First-principles data

| formula | space group | case | method | remark | result |
|---|---|---|---|---|---|
| ZnTeMoO6 | P2_12_12, No. 18 | 2D sheet, 2-layer stack | DFT-LDA | - | electron affinity 5.17 eV |
| SrTaNO2 | I4cm, No. 108 | lanthanum at the strontium position (La_Sr), 1 out of 8 | GGA-PBEsol | - | substitution energy -0.65 eV |
| RuC2 | Pmmn | - | GGA-PBEsol | - | volume 9.2 Å³/atom |
| Rb2Au2SeTe | Amm2 | - | HSEsol | doubtful: the cells may differ in a second way, such as a distortion that only some of them made, so their differences needn't come from the stated change | calculated smallest direct gap 2.690 eV |
| MgB2C2 | Pnnm, No. 58 | neutral carbon interstitial (C_i), 60-atom simulation cell, with respect to the elemental phases | HSE | - | defect formation energy 4.63 eV |
| RbLiO | Pnma, No. 62 | - | r²SCAN | - | calculated smallest direct gap 3.044 eV |
| Sc2SiSe | R-3m, No. 166 | (10-10) surface, film 10.9 angstroms in thickness | DFT-LDA | - | density of states within about 0.2 eV of the Fermi level 0.495 states/eV per atom |
| Y2Co2Zn | Immm, No. 71 | - | GGA-PBEsol | doubtful: it relaxed to a cell whose proportions differ from the given one's by over 8% | density of states within about 0.4 eV of the Fermi level 0.823 states/eV per atom |
| TaNiGa | P-62m, No. 189 | - | HSE | doubtful: it includes the strain energy of another functional's geometry | energy of formation -0.37 eV/atom |
| half-Heusler NbIrGe | - | neutral lithium at an interstitial site (Li_i), calculated in a cell of 24 atoms | OFR2 | doubtful | net spin moment of the cell 0.099 μB; largest spin moment on one atom 0.013 μB |
| MnAl5 | P2_1/m, No. 11 | tin at the aluminum position (Sn_Al) (site 4 of 4), 1 out of 30 | HSE | - | density of states within about 0.4 eV of the Fermi level 0.324 states/eV per atom |
| NbPdZn2 | - | slab cut parallel to the (110) plane, ≈8-Å-thick layer with the outermost Nb substituted by Ti, indices in the ordered crystal's lattice basis | BLYP | - | density of states within about 0.2 eV of the Fermi level 0.781 states/eV per atom; spin polarisation near the Fermi level -2.19 %; largest spin moment on one atom 0.738 μB |
| LaBr3 | - | slab cut parallel to the (0001) plane, film thickness ~11 Å | GGA-PBEsol | - | ionization energy 6.43 eV |
| Fe3Si4 | C2/m, No. 12 | (010) surface, film 7.2 angstroms in thickness | HISS | - | density of states within about 0.2 eV of the Fermi level 0.227 states/eV per atom; spin polarisation near the Fermi level 4.18 %; largest spin moment on one atom 2.882 μB |
| Mg2In3GaO8 | R-3m, No. 166 | zinc at the indium position (Zn_In), 1 out of 12 | r²SCAN | - | net spin moment of the cell 1 μB; largest spin moment on one atom 0.124 μB |
| Ag4BiSb | F-43m, No. 216 | tin at the bismuth position (Sn_Bi), 1 out of 4 | DFT-LDA | doubtful | density of states within about 0.4 eV of the Fermi level 0.377 states/eV per atom |